crystal	symmetry	system	functional	remark	longest distance from O to its first shell of neighbours [Å]
OF2	#62	at p = 2 GPa	r2SCAN+D3(BJ)	doubtful	1.417